Computed values

## ordered Cd0.5Hg0.5S (P-4m2)
PET-OMat-S (machine-learned potential) results
ΔH_mix relative to CdS (F-43m) and HgS (F-43m): 2.805 meV/atom